{"formula": "Ti₅AuSb₃", "sg": "#193", "case": "Sb-121 Moessbauer spectrometry", "xc": "DFT (r2SCAN)", "isomer shift (IS) at the Sb site relative to InSb [mm/s]": 1.83, "eQV_zz(Sb) [mm/s]": -1.77, "Vzz at the Sb nucleus [×10²¹ V/m²]": 4.04, "EFG asymmetry parameter η at the Sb site": 0.06}
{"formula": "ScTiTa2C4", "sg": "P2/m", "xc": "DFT (r2SCAN)", "ΔHf [eV/atom]": -0.9}
{"formula": "BiScS3", "sg": "R3c", "xc": "r²SCAN shifted to the HSE06 gap", "refractive index in the long-wavelength limit": 2.96, "optical permittivity ε_opt": 8.75, "real refractive index (589 nm)": 3.34, "long-wavelength birefringence": 0.103, "double refraction for 589 nm light": 0.164, "direct absorption onset at α = 1 μm⁻¹ [eV]": 2.47}
{"formula": "K₂NiCrSe₄", "sg": "#70", "xc": "DFT (r2SCAN)", "average local spin moment of chromium inside atom-centered spheres [Bohr magnetons]": 1.75}